Calculated properties

Compound & Space group & System & Theory & Remark & Result \\
\hline
Mg/Ge co-doped zinc-blende AlN (4.17% Mg and 4.17% Ge, as fractions of cation sites) & - & stress-free, one quasi-random Al44Mg2Ge2N48 cell & HSE06 on r2SCAN+rVV10 geometries & not checked against measurements & valence band top measured from that of the wurtzite phase, using anion alignment 0.56 eV; conduction band minimum relative to that of the wurtzite phase, anion-aligned -0.99 eV \\
fluorinated monoclinic HfO2(-111), with 18.3 F per nm² & - & N atom (bonded to 2 C and Hf; one of 3 alike) of intact adsorbed Hf(NEtMe)4, coverage 0.76 per nm² & HSE06 ΔSCF on r2SCAN+rVV10 geometries & its lab check passed, but had no case like this; the surface is metastable, as it has a lower form; a bond of the surface opens & BE(N 1s) relative to E_vac of the surface prior to adsorption (single-line experimental calibration) 403.79 eV \\
amorphous SiO2 with 4.1 Si-CH3 per nm² & - & etch step (*O)2Si(CH3)2 + HF(g) + NH3(g) → (*O)2SiF(CH3) + CH4(g) + NH3(g) (HF replacing CH3, with NH3 as the proton's relay), at the Si that starts bonded to O at 1.64, O at 1.65, C at 1.84 and C at 1.85 Å, whose 1.84 Å bond breaks, 1.45 nm² cell & transition-state theory on HSE06-D3(BJ)//r2SCAN+rVV10 with a CCSD(T) cluster correction & r2SCAN+rVV10 missed its lab check on barriers; a higher saddle may lie on the way; may include the release of crowding strain; one patch of a glass that a learned potential made; one site of one small amorphous model & common logarithm of the rate coefficient in s⁻¹ for crossing the barrier from the adsorbed state at 25 °C -17.4; common logarithm of the rate coefficient in s⁻¹ for crossing the barrier from the adsorbed state at 250 °C -5.1; common logarithm of the rate coefficient in s⁻¹ for crossing the barrier from the adsorbed state at 600 °C 1.5 \\
a-InGaZnO₄ at a low density of 5.53 g/cm³ & - & O atom (neighbours Ga at 1.82 Å (which has 4 O), Zn at 1.89 Å (4 O), Zn at 1.90 Å (5 O)), defect-free, quenched sample 6, 1 eV broadening, energy scale calibrated to ZnO's measured peak & r2SCAN with a full core hole & not checked against measurements; a learned potential made the glass & maximum cross-section σ_max of the 1st of 3 O K-edge absorption peaks 1.11 Mb; X-ray absorption cross-section σ at the 2nd of 3 O K-edge peaks 1.05 Mb; O K-edge absorption cross section at the 3rd of 3 peaks 0.43 Mb \\
thermal ALD of Cu on Cu(111) from Cu(P(CH3)3)Cp, then O2, then H2 & - & doses: 10 Pa for 2 s then 100 Pa for 10 s then 100 Pa for 10 s, with 5 s purges & a mean-field microkinetic model on optB88-vdW//rev-vdW-DF2 (worse than guessing on published processes) & this model missed its lab check; the precursor already loosens a ligand as it lands; the model has no sink for the precursor's carbon, so any that stays limits growth; saturation is unsure, as dense layers rebuild the surface & low-temperature edge of the ALD window for temperatures scanned from 50 to 400 °C 200 °C \\
Ru & P6₃/mmc & cleavage along a (0001) plane doped with Pb at Ru sites, 3.95 Pb per nm² or 1 per 4 primitive cells of the plane, neutral cell, cut between atomic planes 2.13 Å apart & r2SCAN+rVV10 on r2SCAN geometries & not checked against measurements; r2SCAN probably overstates the clean faces' magnetism & relaxed W_sep (total for the two surfaces) 4.27 J/m^2 \\
[Mg(C₃H₂O₄)(OH)(H₂O)₃]− in water & - & octahedral, singlet, ligand bound by 2 carboxyl O; ligand, in any protonation state: malonate & ωB97M-V/SMD//B3LYP-D4 with no outer waters & - & E_HOMO -9.604 eV; LUMO energy (may be a diffuse state) 0.628 eV; gas-to-solution transfer energy (continuum solvent model) -393.8 kJ mol⁻¹; electric dipole moment μ (centre-of-mass origin) 15.68 D \\
NTa₂ & P3̄1m & bound S–vacancy pair, with the vacancy on the Ta site, & r2SCAN+rVV10 on rescaled r2SCAN geometries & not checked against measurements; the lowest interstitial has a host atom off its site, which may take a high barrier to reach; in the undisturbed crystal it would dissolve less, bind to vacancies more strongly and perhaps move faster & log₁₀ c_v for 50% S trapping at 100 °C (c_v in vacancies per host atom) -41.4; log₁₀ c_v for 50% S trapping at 400 °C (c_v in vacancies per host atom) -23.3; log₁₀ c_v for 50% S trapping at 800 °C (c_v in vacancies per host atom) -14.9 \\